Simulation summary

compound, space group, case, theory, remark, result
tetragonal PdNiGaAl, P4mm, -, GGA-PBEsol, -, bulk resistivity at room temperature 11.1 micro-ohm cm
orthorhombic CdSb₂, Pna2₁, -, GGA-PBEsol, without LO-TO splitting, highest phonon wavenumber at q = 0 (without LO–TO splitting) 182 cm⁻¹
LaBi4AgS8, R3m, -, GGA-PBEsol, -, static relative permittivity 21.1
MgZnAsI, R-3m, -, rVV10, -, conduction-band effective mass 0.27 mₑ
orthorhombic Hf₂ZrGa₃, Cmmm, +1.5% equibiaxial strain in (001), HSE, -, N(E) within ~0.2 eV of E_F 0.538 states/eV per atom; energy difference ΔE with respect to the unstrained lattice 5.150 meV per atom; direction-averaged in-plane stress σ_ip (positive for tension) 2.779 GPa
orthorhombic Na₂AlI₃, Immm, -, GGA-PBEsol, -, polycrystalline shear wave velocity 1.482 km/s; Θ_D (elastic) 152.9 K
orthorhombic BaAs₂InS₄, I222, -, GGA-PBEsol, without LO-TO splitting, highest phonon wavenumber at q = 0 (without LO–TO splitting) 281 cm⁻¹
monoclinic Ba₂MgIn₃, Cm, +1.5% equibiaxial strain in (001), r²SCAN, -, unit-cell edge length a 12.47 angstrom; b 5.314 angstrom; c 8.658 angstrom; crystal density 5.269 g cm⁻³; mean NN distance 3.224 angstrom; shortest Ba–neighbor distance in the first coordination shell 3.581 angstrom